[HSE06] wurtzite gallium(III) nitride (P63mc), B_Ga-F_i complex, in its lowest form at each charge (remark: not checked against measurements): hydrostatic strain-induced shift in formation energy for charge state q = 0 at ΔV/V = -1.5% = 11 meV, hydrostatic strain-induced shift in formation energy for charge state q = 0 at ΔV/V = +1.5% = -14 meV, strain-induced shift in formation energy under -2% in-plane biaxial strain on (001), charge state q = 0 = 187 meV, strain-induced shift in formation energy under +2% in-plane biaxial strain on (001), charge state q = 0 = -235 meV, formation enthalpy change of the defect in charge state 0 with uniaxial loading along [100] to -1% strain, preferred orientation = -104 meV, formation enthalpy change of the defect in charge state 0 with uniaxial loading along [100] to +1% strain, preferred orientation = -110 meV